Calculated properties

Formula; Space group; Case; Method; Remark; N(E) within ~0.2 eV of E_F [states/eV per atom]
WMoGeSi3; Amm2, orthorhombic; +3% [100] uniaxial strain, lateral dimensions fixed; DFT (PBEsol); doubtful; 0.113